monoclinic Ba2IrS (P2_1/m, monoclinic)
functional: r2SCAN+rVV10
ΔH_f: -1.27 eV/atom

tetragonal Ba2Rh4InSn3 (P-4m2, tetragonal)
functional: DFT (r2SCAN)
ΔH_f: -0.62 eV/atom

monoclinic InTaSe4 (C2/m, monoclinic)
functional: r2SCAN+rVV10
ΔH_f: -0.69 eV/atom

Cs2Rb2ZnBi2 (R-3m)
functional: r2SCAN+rVV10
ΔH_f: -0.48 eV/atom

triclinic C9H11N3O3S2 (P-1, triclinic)
functional: r2SCAN+rVV10
ΔH_f: -0.20 eV/atom

Ti2Pd6Au (C2/m)
functional: DFT (r2SCAN)
ΔH_f: -0.54 eV/atom

monoclinic Ti3CTe3 (P2_1/m, monoclinic)
functional: r2SCAN+rVV10
ΔH_f: -0.83 eV/atom

triclinic C6H5O2N (P-1, triclinic)
functional: r2SCAN+rVV10
ΔH_f: -0.31 eV/atom

Ta3S4 (C2/m)
functional: DFT (r2SCAN)
ΔH_f: -1.08 eV/atom

CuMg14NiO16 (Pmmm)
functional: r2SCAN+U
ΔH_f: -2.79 eV/atom

orthorhombic La3Mg5 (Cmmm, orthorhombic)
functional: DFT (r2SCAN)
ΔH_f: -0.08 eV/atom

monoclinic Mn2AsPO7 (Cm, monoclinic)
functional: r2SCAN+U
ΔH_f: -2.10 eV/atom

tetragonal La2ScAu3Ga4 (P-4m2, tetragonal)
functional: DFT (r2SCAN)
ΔH_f: -0.76 eV/atom

triclinic C10H14B2Cl4CuN2O4 (P-1, triclinic)
functional: r2SCAN+rVV10
ΔH_f: -0.58 eV/atom

tetragonal Ti3Rh2 (P4/mmm, tetragonal)
functional: DFT (r2SCAN)
ΔH_f: -0.66 eV/atom

monoclinic Cs2Ba2TeO6 (C2/m, monoclinic)
functional: DFT (r2SCAN)
ΔH_f: -2.02 eV/atom

Ba4Au2Zn (Cm)
functional: DFT (r2SCAN)
ΔH_f: -0.49 eV/atom

orthorhombic Sr3Rh3P2 (Pnma, orthorhombic)
functional: DFT (r2SCAN)
ΔH_f: -0.88 eV/atom

orthorhombic Fr(NH3)NH2 (Pnma, orthorhombic)
functional: DFT (r2SCAN)
ΔH_f: -0.37 eV/atom

hexagonal Cs2Mo3As3 (P-6m2, hexagonal)
functional: r2SCAN+rVV10
ΔH_f: -0.44 eV/atom

monoclinic NaNpO(PO4) (C2/c, monoclinic)
functional: r2SCAN+U
ΔH_f: -2.93 eV/atom

Sr2ZnPoO6 (C2/m)
functional: DFT (r2SCAN)
ΔH_f: -2.00 eV/atom

tetragonal FeAuAl2 (P4/mmm, tetragonal)
functional: DFT (r2SCAN)
ΔH_f: -0.28 eV/atom

orthorhombic Y4PtCu3 (Pmm2, orthorhombic)
functional: DFT (r2SCAN)
ΔH_f: -0.53 eV/atom

orthorhombic Nb2NiB3 (Fmmm, orthorhombic)
functional: DFT (r2SCAN)
ΔH_f: -0.67 eV/atom

triclinic C14H17N3O5 (P-1, triclinic)
functional: r2SCAN+rVV10
ΔH_f: -0.34 eV/atom

tetragonal MgZrRuRh (P4mm, tetragonal)
functional: DFT (r2SCAN)
ΔH_f: -0.60 eV/atom

tetragonal Ba2SrCu2 (P4/mbm, tetragonal)
functional: DFT (r2SCAN)
ΔH_f: 0.05 eV/atom

monoclinic Li4FePo3O12 (P2, monoclinic)
functional: DFT (r2SCAN)
ΔH_f: -1.29 eV/atom

Li4CrReO6 (C2)
functional: r2SCAN+U
ΔH_f: -2.18 eV/atom

tetragonal Sr(AsF6)2 (I-42d, tetragonal)
functional: DFT (r2SCAN)
ΔH_f: -2.73 eV/atom

tetragonal Au3Ge (I4/mmm, tetragonal)
functional: DFT (r2SCAN)
ΔH_f: 0.14 eV/atom